Computed values

orthorhombic Mg2 O8 Sn5 Zn1 in Pmm2, No. 25 | DFT (r2SCAN) (remark: doubtful: it includes the strain energy of another functional's geometry) | energy of mixing from Mg3Sn5O8 and Zn3Sn5O8 in the P4mm structure: 1.542 meV/atom